r2SCAN with broken-symmetry determinants gives OV⁰ in 3C-SiC at (+1.5, +1.5, −1)% strain a singlet-minus-triplet energy difference of 0.18 eV.

r2SCAN with broken-symmetry determinants predicts that the diamond NV⁻ center under an applied strain of (−0.28, −0.28, +0.14)% has a singlet-minus-triplet energy difference of 0.29 eV.